{"formula": "Cu5PdCl12", "sg": "P-1", "xc": "HSE06", "sizes of the largest moments within atomic spheres (Cu) [μB]": 0.65, "sizes of the largest moments within atomic spheres (Cl) [μB]": 0.15}
{"formula": "Ba3InAlGe2", "sg": "Imm2", "xc": "r2SCAN", "absorption of a small sphere in water (400 to 700 nm) [μm²/μm³]": 13, "absorption of a small sphere in water (700 to 1350 nm) [μm²/μm³]": 4.4}
{"formula": "Ti5Zr5Ge6", "sg": "Amm2, No. 38", "xc": "r2SCAN", "states at the Fermi level [per eV per atom]": 0.49}
{"formula": "CaSr5S6", "sg": "C2/m, No. 12", "xc": "r2SCAN+rVV10 shifted to the HSE06 gap", "onset of direct absorption at 1 per μm [eV]": 3.96, "computed onset above band gap [eV]": 0.53, "onset of direct absorption at 10 per μm [eV]": 4.11, "direct absorption at 589 nm [per μm]": 0.00, "efficiency of an ideal solar cell 0.5 μm thick by direct absorption [%]": 0.0}